aqueous-phase [Cu(C3H4N2)3]+, trigonal planar, singlet, ligand bound by 3 ring N, protonated at ring N ×3; ligand, in any protonation state: imidazole
functional: B3LYP-D4/C-PCM with 12 explicit outer waters
mean copper–ring nitrogen bond length: 2.003 angstrom
no. of H-bonds donated to outer H₂O: 3
number of H-bonds accepted from outer-shell waters: 1